First-principles data

formula & system & functional & result \\
\hline
the transition state of the gas-phase ligand exchange Mo(N(CH3)2)4 + Si2H6 → MoH(N(CH3)2)3 + CH3N(CH3)SiH2SiH3 & triplet path, step 1 of 2 & ωB97X-D3(BJ) & Si-N bond distance (bond that forms during the reaction) 2.47 Å; Si–N Mayer BO (bond made in the reaction) 0.20 \\
the first transition state in the aqueous cleavage of the Si-N bond of Si(NHSiH3)2(NH2)-NHSiH3 (a cluster model of silicon nitride) by OH⁻ with N(CH3)4⁺ & 3 further explicit waters, etchant at 1 mol/L, its parts already together, associative path; at this point: Si-O forms & B3LYP-D4/C-PCM & interatomic distance r(Si-N) for the bond to the departing group 1.729 Å; magnitude of the imaginary vibrational frequency 115 cm-1; length of the forming Si–O bond 2.582 Å; attack angle relative to the bond to the leaving group 80 degrees \\
the intermediate in the aqueous cleavage of the Si-N bond of Si(OH)3-NHSiH3 (a cluster model of silicon nitride) by HF & 2 further explicit waters, etchant at 1 mol/L, associative path; at this point: adduct & B3LYP-D4/C-PCM & interatomic distance r(Si-N) for the bond to the departing group 1.960 Å; d(Si–F) of the new bond 1.710 Å; angle between the newly formed bond and the leaving-group bond 179 degrees \\
seventh transition state in the aqueous cleavage of the Si-N bond of Si(NH2)F2-N(SiH3)2 (a cluster model of silicon nitride) by water (helped by NH3) & 3 further explicit waters, etchant at 1 mol/L, associative path; at this point: Si-N breaks & B3LYP-D4/C-PCM & interatomic distance r(Si-N) for the bond to the departing group 2.540 Å; magnitude of the imaginary vibrational frequency 83 cm-1 \\
fourth intermediate in the aqueous cleavage of the Si-N bond of Si(NH2)F2-N(SiH3)2 (a cluster model of silicon nitride) by F⁻ with NH4⁺ & 3 further explicit waters, etchant at 1 mol/L, its parts already together, associative path; at this point: adduct & B3LYP-D4/C-PCM & interatomic distance r(Si-N) for the bond to the departing group 1.962 Å; d(Si–O) of the new bond 1.741 Å; angle between the newly formed bond and the leaving-group bond 91 degrees \\
second reaction intermediate for hydrolysing the Si–N bond of SiF$_{3}$–NHSiH$_{3}$ (a cluster representing silicon nitride) under acid conditions with H$_{3}$O⁺ in water & 1 further explicit water, etchant at 1 mol/L, associative path; at this point: adduct & B3LYP-D4/C-PCM & interatomic distance r(Si-N) for the bond to the departing group 1.945 Å; d(Si–O) of the new bond 1.675 Å; angle between the newly formed bond and the leaving-group bond 88 degrees \\
TS3 (Si–N bond cleavage by H$_{3}$PO$_{4}$, Si nitride model cluster Si(NHSiH$_{3}$)$_{2}$(NH$_{2}$)-NH$_{2}$, aqueous phase) & 3 further explicit waters, etchant at 1 mol/L, associative path; at this point: Si-N breaks & B3LYP-D4/C-PCM & interatomic distance r(Si-N) for the bond to the departing group 2.799 Å; magnitude of the imaginary vibrational frequency 84 cm-1 \\
the reactant complex of the gas-phase ligand exchange Zr(N(CH3)2)4 + SiH2Cl2 → Zr(N(CH3)2)3Cl + SiH2ClN(CH3)2 & singlet & ωB97X-D3(BJ) & Si-N bond distance (bond that forms during the reaction) 1.80 Å; Si–N Mayer BO (bond made in the reaction) 0.89 \\